DFT results

Q: What does rev-vdW-DF2 give for the reaction Ru(Me-amd)2(CO)* → Ru(Me-amd)(CO)* + Me-amd* on Ru/Si-terminated CsCl-type RuSi(110) (Me-amd: N,N'-dimethylacetamidinate) (remark: this method puts whole depositions too far uphill)?
A: The ΔE of reaction with adsorbates at infinite separation is -0.18 eV.

Q: What does r2SCAN give for an In atom (bonded to 5 O at 2.06 to 2.27 Å) (the higher in coupling of 2 such) in reduced-density amorphous InGaZnO4 (ρ = 5.24 g cm⁻³) (quenched sample no. 5, free of defects) (remark: such values missed their lab check, which had only other elements; a learned potential made the glass)?
A: The ¹¹⁵In quadrupolar coupling constant C_Q is 295 MHz and the EFG asymmetry parameter η is 0.73.

Task: estimate the ωB97M(2)//PBE0-D3(BJ) result for the gas-phase reaction ZnMe(SiCl3) → ZnMe + SiCl3.
Answer: reaction enthalpy for bond cleavage at 298 K 304.7 kJ mol⁻¹

Q: What does r2SCAN-D4//ωB97X-D3(BJ) give for the gas-phase dissociative electron attachment e⁻ + SnMe(NMe2)3 → Sn(NMe2)3 + CH3⁻ (remark: not checked against measurements)?
A: The thermodynamic energy threshold E_thr at 0 K is 2.31 eV.

Q: What does HSE06 ΔSCF on r2SCAN+rVV10 geometries give for a C atom (bonded to H, N and C, and to N of the surface; one of 2 alike) of intact adsorbed pyridine on clean β-Si3N4(0001) slab (at a coverage of 0.67/nm²) (remark: not checked against measurements; the surface is metastable, as it has a lower form)?
A: The core-level C 1s binding-energy shift (relative to C bonded to H, N and C in gaseous pyridine) is 0.37 eV.

Task: estimate the r2SCAN+rVV10 result for P21/c ZrO2 with 6.25% of the cations replaced by Sc, charge-balanced by O vacancies at 1.56% site concentration (in-plane lattice fixed to the polar phase's (001) plane at +3% biaxial strain, most stable orientation of this phase, one Zr30Sc2O63 special quasirandom structure).
Answer: volumetric mass density 5.589 g/cm^3 and effective polar phonon frequency 341 cm-1

Q: What does RPBE//r2SCAN+rVV10 give for the reaction WF4* → WF3* + F* (further dissociation; following WF6 → WF5* + F* and then WF5* → WF4* + F*; the grafted W is bonded to four Mo of the surface) on bare Mo(110) surface (1.12 nm² surface cell) (remark: not checked against measurements)?
A: The E_rxn is 0.35 eV and the best-site reaction energy to the product, among the sites sampled is -0.05 eV.

Task: estimate the r2SCAN+rVV10//rev-vdW-DF2 result for Ru(0001) with adsorbed CH3CH(CH3)CHC(CH3)CH3 (remark: the same calculation in rev-vdW-DF2 missed its lab check on binding energies).
Answer: harmonic Gibbs free energy of adsorption at 10 Pa and 200 °C -0.35 eV, harmonic Gibbs free energy of adsorption at 10 Pa and 300 °C -0.04 eV and harmonic Gibbs free energy of adsorption at 10 Pa and 400 °C 0.26 eV

Q: What does r2SCAN on r2SCAN+rVV10 geometries give for a C atom (in C2H4O2; bonded to 3 H and C) of reacted acetic acid (turned into C3H7O2 (with CH3 from the slab, on Si)) on amorphous SiO2 bearing 4.1 silicon-bound CH3 groups per square nanometer (at a coverage of 0.69/nm²) (remark: one small patch, and a learned potential made the glass; other products may be lower)?
A: The Bader effective charge of carbon in the ground state is -0.01 e, the QTAIM charge of C in the presence of the core hole, including the hole's charge is -1.10 e and the Bader electrons gained by the adsorbate upon core-hole creation (overestimates the charge transfer) is 0.25.

Task: estimate the r2SCAN result for an In atom (bonded to 6 O; to 5 O without the defect; 3.20 Å from the defect) at interstitial H (charge -1; as H on metal; nearest metals Zn at 1.7 Å, Zn at 1.8 Å, In at 2.4 Å, In at 3.2 Å and Ga at 3.2 Å) in amorphous In-Ga-Zn-O (In:Ga:Zn = 4:2:3) (remark: such values missed their lab check, which had only other elements; a learned potential made the glass; usually not the lowest form at this charge; includes a lasting rearrangement of the glass).
Answer: ¹¹⁵In quadrupolar coupling constant C_Q -221 MHz and EFG asymmetry parameter η 0.34

Task: estimate the rev-vdW-DF2 result for lone gold adatom on suspended monolayer 1H-TaS2 with a tantalum monovacancy (as adsorbed).
Answer: Bader charge on the Au atom 0.08 e, Hirshfeld atomic spin moment, Au 0.00 μ_B, total spin magnetic moment 0 μ_B, shortest gold–sulfur distance 2.29 Å and shortest gold–tantalum distance 3.22 Å

Q: What does r2SCAN+rVV10 give for La-substituted wurtzite Al0.75Sc0.25N (16.7% cation-site substitution) ((0001) film with ε_xx = ε_yy = +1% in the film plane, one Al28Sc12La8N48 SQS supercell, all dipoles reversed together via the layered hexagonal structure) (remark: this method missed its lab check; real films switch at far lower fields)?
A: The intrinsic coercive field from max. dE/dP along the path, forward switching is 23.6 MV/cm and the ideal coercive field from the steepest point of the switching energy profile, backward is 25.4 MV/cm.